Computed values

r²SCAN run on cubic trivanadium silicide finished: V magnetic moment = 0.18 μB
r²SCAN run on YTiCo4 in #216 finished: Y magnetic moment = -0.27 μB, Ti magnetic moment = -1.11 μB, Co magnetic moment = 1.52 μB
r²SCAN run on Ba6PtCu in #148 finished: Cu magnetic moment = -0.03 μB
r²SCAN run on TiNbMnCo in #216 finished: Ti magnetic moment = -0.13 μB, Nb magnetic moment = -0.05 μB, Mn magnetic moment = 0.18 μB, Co magnetic moment = 1.39 μB